Calculated properties

r2SCAN predicts that CsZnH3 [P21/c] has a zz component of the Cs electric-field-gradient tensor in its principal axis system of -4.23 ×10²¹ V/m², a cesium electric field gradient (EFG) asymmetry parameter of 0.70, an abs(CQ) for Cs of 0.351 MHz, a highest nuclear quadrupole resonance frequency of cesium of 0.071 MHz, a zz component of the Zn electric-field-gradient tensor in its principal axis system of 10.6 ×10²¹ V/m² and a zinc electric field gradient (EFG) asymmetry parameter of 0.72.
r2SCAN gives Zn(N3)2 [C2] a zz component of the Zn electric-field-gradient tensor in its principal axis system of 3.71 ×10²¹ V/m², a zinc electric field gradient (EFG) asymmetry parameter of 0.53, an abs(CQ) for Zn of 10.9 MHz and a highest nuclear quadrupole resonance frequency of zinc of 3.13 MHz.